First-principles data

[PBEsol] α-cristobalite SiO2(101) surface with 4.9 single silanol groups per nm², band of the O-H stretch of weakly hydrogen-bonded OH bonded to Si (2 modes per cell) at the reacting site after the step O-H* + HfCl4 → O-HfCl3* + HCl, lateral cell size 1.6 nm² (remark: such values missed their lab check in r2SCAN+rVV10; the product may have lower forms): harmonic freq. (intensity-weighted avg.) = 3598 cm-1